Simulation summary

* MnFeIrSi (space group P4/nmm): r2SCAN (remark: the magnetic order is undecided) maximum local magnetic moment 3.22 μ_B, saturation magnetization 0.00 T, Fermi-level spin polarization magnitude 0.00 %, lowest energy among non-FM spin configurations, referenced to FM -2 meV per magnetic atom
* Bi3SnO7 (space group C2221): r2SCAN maximum local magnetic moment 0.22 μ_B, saturation magnetization 0.00 T, lowest energy among non-FM spin configurations, referenced to FM -5 meV per magnetic atom
* Na6Cu3Ti2GeO12 (space group Pc, No. 7): r²SCAN+U (remark: the magnetic order is undecided) maximum local magnetic moment 0.72 μ_B, saturation magnetization 0.11 T, lowest energy among non-FM spin configurations, referenced to FM 0.0 meV per magnetic atom
* Nb6PtAl (space group Pm-3): r2SCAN (remark: the magnetic order is undecided) maximum local magnetic moment 0.07 μ_B, saturation magnetization 0.07 T, Fermi-level spin polarization magnitude 20 %, lowest energy among non-FM spin configurations, referenced to FM 1 meV per magnetic atom
* Ba6PtGeBi (space group P-6): r2SCAN maximum local magnetic moment 0.06 μ_B, saturation magnetization 0.00 T, Fermi-level spin polarization magnitude 0.00 %, lowest energy among non-FM spin configurations, referenced to FM -6.8 meV per magnetic atom
* Ca2Y4Zn3 (space group I4/mmm, No. 139): r2SCAN maximum local magnetic moment 0.17 μ_B, saturation magnetization 0.00 T, Fermi-level spin polarization magnitude 0.00 %, lowest energy among non-FM spin configurations, referenced to FM -24 meV per magnetic atom
* V2SiO4 (space group Pnma): r²SCAN+U (remark: the magnetic order is undecided) maximum local magnetic moment 2.27 μ_B, saturation magnetization 0.00 T, lowest energy among non-FM spin configurations, referenced to FM -67 meV per magnetic atom
* NiGa12O19 (space group C2/m, No. 12): r2SCAN maximum local magnetic moment 1.65 μ_B, saturation magnetization 0.00 T, lowest energy among non-FM spin configurations, referenced to FM -1 meV per magnetic atom